Relaxed structures from a DFT study of In on Hf's site near the interface of amorphous HfO2 on amorphous In3GaZn2O8

They can include metastable forms and reference structures, such as a clean host or a free molecule. Learned potentials proposed many of the starting structures, and made any amorphous part.

A periodic cell (Ga20Hf79In61O320Zn40, charge +1), relaxed in HSE06:
520
Lattice="11 11 0 -11 11 0 0 0 26.6804" pbc="T T T"
O 5.251 14.368 0.078
In 1.824 9.187 0.246
O 4.396 5.753 0.285
O 4.361 16.877 0.346
In 1.721 20.269 0.253
O -5.918 11.041 0.537
O 5.074 10.963 0.534
Ga 0.845 4.078 0.723
O -7.513 8.333 0.72
O 3.654 8.3 0.672
Ga 0.859 15.087 0.747
O -0.485 5.379 0.907
O -0.472 16.413 0.928
In -1.316 1.839 0.978
O 0.536 7.702 1.041
In -1.33 12.833 0.953
Zn -5.895 12.897 1.129
O 0.399 18.814 1.12
Zn 5.085 12.774 1.16
O -3.895 5.339 1.378
Zn -4.052 7.415 1.424
O -3.526 9.687 1.473
O -3.943 16.306 1.46
O -2.076 7.383 1.564
Zn 6.973 7.409 1.585
O -2.11 18.37 1.587
O 7.222 9.599 1.742
In -1.357 9.422 1.785
In -1.331 20.377 1.792
O 0.617 2.585 1.883
O 1.973 5.046 1.95
O 0.728 10.152 1.857
In 1.898 11.912 1.896
In -9.056 11.956 1.911
O 0.633 13.583 1.899
O 0.73 21.234 1.911
In 3.697 6.504 2.043
In -6.133 9.54 1.963
O 1.956 16.084 1.954
In 4.867 9.544 2.096
Zn 5.811 15.097 2.067
In 3.668 17.568 2.131
Zn -3.752 11.413 2.331
In -2.076 5.282 2.357
Ga 0.781 6.442 2.392
O 9.224 11.356 2.425
O -7.407 13.164 2.442
In -2.064 16.254 2.368
Ga 0.736 17.47 2.394
O -1.725 11.424 2.49
O 3.548 13.116 2.455
O 6.47 13.24 2.512
O -4.508 13.296 2.519
Zn -5.004 15.138 2.536
Zn 7.236 11.352 2.727
O -1.795 3.214 2.779
O -5.591 7.648 2.752
O 5.388 7.595 2.76
O -1.785 14.203 2.78
O -7.867 10.427 2.932
O 3.092 10.407 2.944
O 2.176 7.366 3.222
Zn 3.061 14.833 3.245
Zn 3.037 3.825 3.272
O 4.66 16.021 3.338
O 2.113 18.379 3.261
O 4.616 5.041 3.455
O -0.466 5.983 3.647
O -5.216 10.716 3.556
In 1.526 9.229 3.706
O -0.499 17.001 3.663
In 1.544 20.275 3.697
O 5.654 10.696 3.751
O -0.721 9.099 3.885
Zn -6.777 11.852 3.861
Zn 4.117 11.877 3.923
Zn 7.724 13.593 3.947
O -0.745 20.108 3.891
In 0.012 3.371 4.017
Zn -3.184 13.435 3.988
In 0.041 14.325 4.014
O -3.104 16.619 4.238
O 0.64 1.303 4.313
O -3.061 5.63 4.252
O 0.668 12.264 4.331
In -1.057 11.111 4.54
In 9.935 11.128 4.513
In -5.209 6.534 4.616
In 5.733 6.563 4.687
In -1.754 7.392 4.668
O 1.881 15.001 4.732
In -1.775 18.395 4.675
O 1.859 4.001 4.755
O -3.717 8.088 4.851
O 7.25 8.078 4.884
O -2.99 11.667 4.944
O 7.979 11.672 4.861
In -4.38 9.914 5.325
In 6.59 9.882 5.442
O -7.549 12.312 5.51
O 3.436 12.314 5.602
O -1.187 14.668 5.636
O 3.83 17.886 5.643
O -1.195 3.692 5.652
O 3.812 6.905 5.699
O -9.164 9.287 5.743
O -3.929 14.092 5.682
O 7.074 14.108 5.695
O 1.83 9.28 5.758
Ga -2.9 4.673 5.879
Ga -2.905 15.65 5.854
In 2.592 5.249 6.236
In 2.6 16.251 6.22
O -4.677 5.516 6.344
O -6.277 9.697 6.314
In -9.49 12.106 6.257
In 1.498 12.081 6.298
O 4.722 9.68 6.449
O -4.685 16.503 6.36
Ga -7.655 8.443 6.498
O -0.376 11 6.548
O 10.628 11.016 6.522
O -1.107 7.896 6.558
Ga 3.321 8.454 6.559
O -1.121 18.915 6.556
Ga -6.759 11.391 6.911
In 7.631 12.431 6.905
Zn -5.493 14.587 6.889
Zn 5.507 14.585 6.893
Zn 0.299 9.145 6.998
Ga 4.237 11.392 6.997
In -3.392 12.413 6.951
Zn 0.304 20.154 6.97
O -3.582 10.351 7.205
O 7.498 10.375 7.225
O -5.449 12.563 7.396
O 5.581 12.554 7.41
O -2.188 16.298 7.45
O 3.831 4.255 7.503
O -2.195 5.291 7.487
O 1.007 5.491 7.489
O 3.837 15.261 7.499
O 1.014 16.486 7.48
In -0.43 3.951 7.676
In -0.436 14.952 7.671
O 0.839 2.23 7.92
O -8.28 11.268 7.908
O 0.824 13.225 7.943
Ga -1.864 18.031 7.944
Ga -1.861 7.028 7.952
O 2.703 11.255 7.97
O -1.933 2.291 8.06
O -1.942 13.297 8.069
Zn -4.649 6.044 8.169
Zn -4.647 17.05 8.176
O 2.809 19.086 8.232
O 2.778 8.087 8.278
In -0.73 11.563 8.585
In 10.281 11.554 8.568
O -3.475 7.543 8.739
O 7.524 7.558 8.736
O -4.676 15.08 8.814
O 6.328 15.067 8.813
O 0.443 9.75 8.88
O 0.465 20.744 8.857
Zn 1.453 6.696 8.988
Zn 1.462 17.7 8.971
In -3.988 9.644 9.089
In 7.043 9.677 9.115
O -0.598 7.007 9.299
O -0.607 18 9.292
Zn -5.591 12.311 9.413
Zn 5.448 12.336 9.441
Zn -8.874 12.909 9.351
Zn 2.113 12.905 9.383
In -8.395 9.764 9.513
In 4.296 4.457 9.552
In 2.566 9.756 9.568
O -5.997 10.379 9.574
O 5.05 10.397 9.582
In 4.295 15.448 9.55
In -2.98 3.34 9.746
O -1.992 10.033 9.745
O -3.726 12.251 9.733
O -0.969 4.217 9.794
O -5.742 6.403 9.825
O 5.256 6.416 9.827
O 9.04 10.029 9.758
O 7.309 12.238 9.754
In -2.996 14.346 9.754
O -0.985 15.219 9.792
O -7.026 13.446 9.886
O 3.979 13.436 9.89
O 2.648 16.637 10.246
O 2.647 5.644 10.254
Ga -0.528 8.79 10.271
Ga -0.505 19.779 10.258
O -0.573 1.188 10.512
O -0.6 12.185 10.534
O 1.313 8.041 10.724
O -8.689 11.427 10.729
O 1.313 19.011 10.701
Ga -1.214 5.888 10.78
O 2.299 11.428 10.776
Ga -1.22 16.886 10.781
In -4.012 7.037 10.986
In 6.994 7.049 10.973
In 3.763 7.17 11.134
In 3.763 18.164 11.121
O 1.648 2.948 11.193
O -3.002 5.254 11.159
O -4.373 9.054 11.158
O 6.666 9.073 11.199
O 1.632 13.947 11.184
O -3.012 16.256 11.17
O -1.855 7.648 11.327
In -2.504 11.573 11.261
In 8.539 11.575 11.28
O -1.851 18.642 11.334
O -7.447 9.127 11.529
O 3.584 9.138 11.525
Ga -5.855 10.111 11.539
Ga 5.17 10.13 11.541
In -0.39 3.015 11.576
In -0.408 14.019 11.582
O -2.48 2.7 11.771
Zn -10.243 11.359 11.835
O -2.506 13.697 11.778
Zn 0.731 11.379 11.865
In -7.457 12.903 11.919
In 3.558 12.906 11.931
O 4.041 4.056 12.105
In 2.028 4.77 12.111
O -0.231 9.683 12.09
O 4.032 15.054 12.102
In 2.016 15.765 12.102
O -0.209 20.666 12.08
O -0.127 5.225 12.162
O -5.596 11.871 12.226
O 5.427 11.883 12.235
O -0.145 16.214 12.169
O -5.614 6.738 12.541
O 5.408 6.739 12.54
In 1.295 8.322 12.789
In 1.305 19.298 12.773
Zn -2.964 4.201 12.899
Zn -2.971 15.201 12.914
O -2.965 10.692 13.038
O -0.186 1.483 13.142
In -1.908 8.788 13.082
O 8.11 10.734 13.089
In -1.883 19.78 13.09
O 2.594 6.598 13.157
O -0.19 12.523 13.17
O 2.577 17.573 13.17
Ga 4.968 5.09 13.267
Ga 4.96 16.084 13.266
O -8.407 11.977 13.551
O 2.616 12.021 13.579
O -5.812 9.841 13.657
O 5.203 9.863 13.665
O -4.622 15.096 13.824
O 6.385 15.099 13.799
O -0.323 7.487 13.851
O 1.222 14.926 13.945
O -0.31 18.472 13.861
O 1.223 3.919 13.95
Zn -5.157 8.033 13.986
Zn 5.871 8.053 13.952
O -3.294 7.742 14.103
O 7.729 7.797 14.169
Hf -4.661 11.412 14.201
Hf 6.359 11.41 14.241
Zn -7.643 10.341 14.305
Zn 3.374 10.376 14.33
O -1.804 4.579 14.405
Hf -0.04 5.578 14.357
O -1.833 15.604 14.433
Hf -0.045 16.562 14.374
O 2.223 8.786 14.636
O 2.213 19.757 14.634
Hf 1.162 2.018 14.664
Zn 9.75 11.694 14.664
Zn -1.231 11.767 14.707
Hf 1.185 13.035 14.692
O 4.293 5.301 14.995
O 4.303 16.293 15.001
O -5.798 12.932 15.111
O 5.215 12.934 15.097
Hf 3.129 7.015 15.316
Hf 3.099 17.977 15.329
O -10.568 10.909 15.422
O 0.467 10.977 15.394
O -2.95 11.511 15.39
O 8.075 11.395 15.483
O -0.574 2.418 15.628
Zn -2.716 6.73 15.575
O 4.894 7.97 15.644
Zn -2.723 17.721 15.607
O -6.144 7.968 15.68
O -0.557 13.478 15.684
O 1.487 5.933 15.79
Hf -5.214 14.912 15.782
Hf 5.82 14.915 15.772
O 1.464 16.883 15.827
O -0.998 5.968 16.225
O -5.164 10.748 16.157
O 5.805 10.756 16.167
O -8.543 13.34 16.198
O 2.454 13.407 16.238
O -7.894 10.687 16.273
O 3.087 10.752 16.28
O -1 16.964 16.26
Hf -1.732 3.855 16.419
O -4.066 5.475 16.382
O -3.545 13.849 16.427
O 7.481 13.814 16.386
O -4.093 16.465 16.401
Hf -1.76 14.887 16.458
Hf -9.629 9.718 16.674
Hf 1.352 9.77 16.677
Hf -6.69 12.188 16.823
Hf 4.327 12.231 16.836
O 7.663 7.9 17.147
O -3.37 7.964 17.064
O 2.475 7.86 17.249
Hf -5.206 8.941 17.187
Hf 5.807 8.926 17.18
O 2.395 18.819 17.22
Hf -3.222 11.958 17.319
O -6.446 14.449 17.345
O 4.667 14.402 17.34
O -0.218 8.321 17.365
Hf 7.79 11.948 17.363
O 0.195 4.168 17.539
O -0.277 19.302 17.519
Hf 0.643 6.441 17.605
O 0.119 15.157 17.637
O -1.535 10.731 17.671
Hf 0.63 17.432 17.654
Hf 2.127 3.395 17.84
O 9.426 10.678 17.931
Hf 2.003 14.34 17.917
O -1.681 2.18 18.126
O -2.343 4.71 18.183
O -2.38 15.707 18.237
Hf -3.908 6.048 18.342
Hf -1.961 8.846 18.336
O -5.082 12.284 18.282
O 5.939 12.28 18.315
O -1.763 13.127 18.255
O -5.698 7.404 18.434
O 5.268 7.382 18.393
Hf -3.98 17.008 18.38
O -6.506 9.903 18.534
O 4.478 9.893 18.487
O 7.167 9.996 18.473
O -3.784 10.059 18.514
O -9.699 10.708 18.452
O 1.273 10.705 18.478
Hf -2.032 19.762 18.472
O 2.194 5.258 18.678
O -7.637 12.875 18.657
O 3.356 12.917 18.681
O 2.169 16.203 18.731
Hf -0.409 0.781 19.118
O 0.967 2.258 19.065
O 0.892 13.163 19.136
Hf -0.524 11.609 19.232
Hf 3.589 8.16 19.34
O 5.962 15.851 19.303
Hf -0.899 3.793 19.391
Hf -5.789 13.968 19.43
Hf 5.244 14.033 19.441
O -5.068 15.788 19.36
O -0.299 5.928 19.477
O -2.648 7.235 19.491
Hf -7.313 8.154 19.463
Hf -0.959 14.734 19.456
O -0.336 16.954 19.56
O -2.838 18.179 19.639
O 1.505 7.775 19.742
O 1.571 18.737 19.794
O -0.985 9.53 19.997
Hf -5.086 10.719 20.024
Hf 5.862 10.701 19.982
Hf -8.5 11.687 20.089
Hf 2.497 11.716 20.094
O 6.875 13.54 20.437
O -1.21 20.057 20.422
O -4.172 13.396 20.465
O -1.139 2.03 20.609
Hf 1.54 5.828 20.612
O 3.626 6.577 20.611
O -2.266 4.578 20.683
O 2.736 9.753 20.725
O -6.49 12.043 20.711
O 4.536 12.068 20.716
O -1.187 12.996 20.723
Hf 1.551 16.788 20.669
O 3.666 17.559 20.711
O -8.245 9.767 20.791
O -2.275 15.575 20.756
O -5.9 9.029 20.903
O 5.1 9.045 20.883
O -10.461 11.145 20.891
O 0.495 4.047 21.026
O 0.637 11.233 21.004
O 0.506 15.01 21.029
Hf -1.683 6.407 21.133
O 7.457 10.74 21.129
O -6.755 14.653 21.108
Hf 0.719 9.118 21.183
O 4.334 14.707 21.182
Hf -1.698 17.428 21.185
Hf 0.809 20.046 21.251
O -3.687 10.651 21.403
O -8.748 12.87 21.729
O 2.326 12.949 21.732
Hf -3.465 3.542 21.946
O 0.13 7.024 21.864
Hf -3.474 14.425 21.943
O 0.161 17.941 21.943
Hf 0.258 2.199 22.095
O -2.951 7.65 22.098
Hf 8.65 9.627 22.138
Hf 0.334 13.176 22.081
Hf 4.391 5.469 22.158
Hf 4.418 16.483 22.285
O -4.559 5.229 22.391
O -4.564 16.15 22.359
O -2.946 18.767 22.437
O 2.28 5.662 22.504
Hf -7.021 9.15 22.631
Hf 3.927 9.129 22.557
Hf -6.858 13.143 22.638
O 2.288 16.591 22.569
Hf -2.758 9.557 22.678
Hf 4.194 13.148 22.659
O 1.985 8.586 22.794
O -0.744 9.434 22.801
O 2.08 19.493 22.821
O -0.467 20.384 22.868
O -2.106 5.407 23.038
O -1.952 2.62 23.12
O 4.247 11.023 23.101
O -6.75 11.055 23.129
O 6.269 13.314 23.144
O -2.098 16.383 23.075
O 4.768 7.306 23.18
O -4.792 13.355 23.225
O -6.107 7.395 23.296
O -2.086 13.624 23.281
O 4.021 4.037 23.581
O 0.506 0.748 23.715
O 0.639 11.703 23.72
O 4.133 15.023 23.707
O 0.491 3.32 23.797
Hf -3.718 6.61 23.792
Hf 1.386 6.892 23.801
O 0.448 14.268 23.82
Hf -3.753 17.418 23.825
Hf 1.377 17.845 23.841
O 8.648 10.807 23.886
O -3.66 8.663 24.281
O -2.343 10.938 24.261
Hf -1.238 4.244 24.494
Hf 7.649 12.618 24.479
O -7.788 12.832 24.548
O 3.267 12.802 24.576
Hf -1.261 15.228 24.569
Hf -0.437 10.274 24.697
Hf -3.452 12.72 24.67
Hf -0.558 21.256 24.727
O 3.787 9.17 24.803
O -0.032 5.943 24.886
O 6.528 8.193 24.899
O -7.211 9.236 24.855
O -4.826 11.199 24.943
O 6.172 11.266 24.945
O -0.04 16.917 24.943
O -5.213 5.819 25.024
O 2.858 6.328 25.015
O -5.276 16.64 24.961
O 2.87 17.311 25.042
Hf 1.175 1.914 25.238
O -3.017 3.522 25.203
O 0.646 8.535 25.221
Hf 4.171 11.085 25.234
Hf 1.217 12.928 25.249
Hf -6.834 11.152 25.279
O 0.568 19.518 25.262
O -2.543 6.232 25.47
Hf 4.554 7.361 25.482
O -2.956 14.527 25.477
O -2.56 17.206 25.485
Hf 3.889 4.308 25.558
Hf -6.464 7.439 25.613
Hf 3.908 15.405 25.669
Hf -3.651 9.921 26.081
O -0.097 0.566 26.205
O -0.42 3.139 26.166
Zn -4.064 4.743 26.235
O -1.644 9.167 26.217
O -0.099 11.612 26.194
O -0.38 14.152 26.209
O -1.754 20.203 26.246
O 2.173 3.533 26.251
O 6.348 8.191 26.346
O 2.2 14.547 26.262
Hf -0.923 7.123 26.358
In 7.238 10.224 26.436
O -5.716 14.12 26.35
Zn -4.259 15.634 26.371
Hf -0.978 18.137 26.362
O -8.582 11.316 26.509
O 2.433 11.257 26.499
O 8.125 12.138 26.455
O -4.908 8.334 26.561
O -3.007 11.985 26.624
